Simulation summary

lanthanum aluminate (LaAlO₃) (Imma) was studied in MACE-MPA-0 (machine-learned potential), where its relative energy vs. the I4/mcm polymorph equals -0.90 meV/atom.